With HSE06, we obtain for Sb in place of Si at the interface of SiO2 on Si(001), graded model (1.69×10¹⁴ per cm²) (remark: a nearly equal site gives another shift; includes band bending; an idealized interface; this method failed its lab check) a potential step from the dopant (rise of SiO2's bands against Si's) of -0.55 eV.

Calculations on arsenic impurity on the Si site at an abrupt Si(001)/SiO2 interface (areal density 0.84 × 10¹⁴ cm⁻²) with r2SCAN (remark: includes band bending; an idealized interface; this method failed its lab check) yield a potential step from the dopant (rise of SiO2's bands against Si's) of -0.51 eV.

Calculations on lanthanum impurity on the Si site at an abrupt Si(001)/SiO2 interface (areal density 1.69 × 10¹⁴ cm⁻²) with r2SCAN (remark: includes band bending; a lone dopant may differ; an idealized interface; this method failed its lab check) yield a potential step from the dopant (rise of SiO2's bands against Si's) of 1.47 eV.